the fcc Ir(111) / 12.1 B atoms per nm² / fcc Ir(111) junction, listed from the bottom up, close-packed rows parallel, the two leads twinned by r2SCAN (remark: an idealized interface) → mean net Bader charge on interlayer B 0.40 e, shortest B–Ir interatomic distance 2.13 Å